RbH2PO4 (I-42d)
functional: r2SCAN meta-GGA
electrons per atom (filled shells, Rb 4p): 6.0
band centre from the valence band top (filled shells, Rb 4p): -7.95 eV
electrons per atom (filled shells, H 1s): 0.4
band centre from the valence band top (filled shells, H 1s): -7.14 eV
electrons per atom (filled shells, P 3p): 1.1
band centre from the valence band top (filled shells, P 3p): -4.70 eV

Ag7SnTe6 (R3)
functional: r2SCAN+rVV10
mean Bader basin volume (Ag): 20.7 Å³
mean Bader basin volume (Sn): 22.2 Å³
mean Bader basin volume (Te): 33.3 Å³

BaCu2GaGe (P4/nmm)
functional: r2SCAN meta-GGA
absorption of a small sphere in water (400 to 700 nm): 27 μm²/μm³
absorption of a small sphere in water (700 to 1350 nm): 5.5 μm²/μm³

PuF5 (I4/m)
functional: r2SCAN+rVV10
mean Bader charge (Pu): 2.96 e
mean Bader charge (F): -0.59 e

TiVTe4 (C2/m)
functional: r2SCAN+rVV10
states at the Fermi level per eV per atom of its element (Ti 3d): 0.48
states at the Fermi level per eV per atom of its element (V 3d): 1.09
states at the Fermi level per eV per atom of its element (Te 5s): 0.006
states at the Fermi level per eV per atom of its element (Te 5p): 0.27

BaLa2Te3 (Immm)
functional: r2SCAN+rVV10
quadrupole coupling size (La): 16.4 MHz
highest NQR line (La): 3.50 MHz

C9H7N3OS (P-1)
functional: r2SCAN+rVV10
distance to the next valence band: 0.04 eV

LiAl2(OH)6Br (P63/mcm)
functional: r2SCAN+rVV10
quadrupole coupling size (Br): 2.16 MHz
highest NQR line (Br): 1.08 MHz